First-principles data

KB2BiO6 (R-3, rhombohedral), in the KB2SbO6 lattice by LDA → calculated band gap 1.86 eV
Zr4S2Te5Se (P1, triclinic) by LDA (remark: doubtful: it includes the strain energy of another functional's geometry) → energy of mixing ΔE_mix (reference states: Zr2SSe3 and Zr2STe3, both in space group Cm) 1.474 meV atom⁻¹
In2ScYN4 (P4mm, tetragonal) by TM → E_f -0.89 eV per atom
V2InLuO8 (I-4, tetragonal) by PBEsol+SOC → calculated minimum direct band gap 1.987 eV